crystal	symmetry	functional	remark	total magnetic moment per atom [μB per atom]
BiHf2N	P6_3/mmc, no. 194	DFT-r2SCAN	-	0.0
Mo11RhSi24	P1	r²SCANh	-	0.0
BaO3	Aea2, no. 41	r²SCAN+rVV10	-	0.0
defect chalcopyrite cadmium aluminum selenide	-	r²SCAN+rVV10	-	0.0
CN	R-3m, no. 166	DFT-r2SCAN	-	0.0
Au4Pd2Pm	I4/mmm, no. 139	DFT-r2SCAN	4f moments left out	0.0
Ga5Pt3Pr2	Ibam, no. 72	DFT-r2SCAN	4f moments left out	0.0
V3NaO7	C2, no. 5	DFT-r2SCAN	-	0.2
Fe8MnNb3	R3m, no. 160	DFT-r2SCAN	-	1.7
GaAgSeS	Cc, no. 9	r²SCANh	-	0.0
AlSiTe3	P-31m, no. 162	DFT-HSE06	-	0.0
Al24Ga7BiN32	Cm, no. 8	r²SCANh	-	0.0
lead bismuth niobate	I4/mmm, no. 139	r²SCAN+rVV10	-	0.0
In3AsP2	Cc, no. 9	DFT-r2SCAN	-	0.0
TcHg8As7P8	P1	r²SCAN+rVV10	-	0.0
YSi3	I4/mmm, no. 139	DFT-PBEsol	-	0.0
OsW2Ta3	Cmmm, no. 65	DFT-r2SCAN	-	0.0
Y8MnSc18N27	C2/m	r²SCANh	the magnetic order is undecided	0.1
Y2Sr2O5	C2/m, no. 12	DFT-r2SCAN	-	0.0
Ag5Pd6Sb	Pmmm, no. 47	DFT-r2SCAN	-	0.0
Al5As3S3	Cm, no. 8	r²SCAN+rVV10	-	0.0
low-temperature argyrodite GaAg9Se6	-	DFT-r2SCAN	-	0.0
tetragonal lanthanum iron arsenide oxide	-	DFT-r2SCAN	-	0.0
Mg2Cu3SbO6	R-3c, no. 167	DFT-HSE06	-	0.0
Tl5Ca3	Cmcm, no. 63	r²SCAN+rVV10	-	0.0
rubidium chromate	Pnma, no. 62	r²SCAN+rVV10	-	0.0
Al7Cd16Ag8SbS32	I-42m, no. 121	HSEsol	-	0.0
CdMgSe2	P-4m2, no. 115	DFT-r2SCAN	-	0.0
Ga2Ni4Ti3	P-3m1, no. 164	DFT-r2SCAN	-	0.0
AlBa2Ge2	Immm, no. 71	DFT-r2SCAN	-	0.0
In7GaAs8	F-43m	r²SCAN+rVV10	-	0.0
ErSm3O6	Ia-3, no. 206	DFT-r2SCAN	4f moments left out	0.0